Calculated properties

HSE06 at r2SCAN's lattice predicts that interstitial B (B_{i}) in alpha-quartz silica (charge -1, C1 symmetry, local vibrational mode: the 2nd highest of 2, an asymmetric Si-B-Si stretch, in a phonon gap) (remark: its lab check passed, but had no case like this) has a harmonic wavenumber of 938 cm-1.